DFT results

A top In atom (originally bonded to 3 O and 3 F) carrying 1 CH3 (the surface has 1 F fewer) on fluorinated bixbyite In2O3(111), with 3.4 F per nm² (1.78 nm² cell) was studied in r²SCAN+rVV10 (remark: a state may be metastable), where its atoms-in-molecules (AIM) Bader charge of In equals 1.79 e, its total Bader charge on the ligands equals -0.40 e, its displacement of the In atom away from the surface equals 0.19 Å, its shortest indium–surface bond length equals 2.12 Å and its number of remaining In–surface bonds equals 5.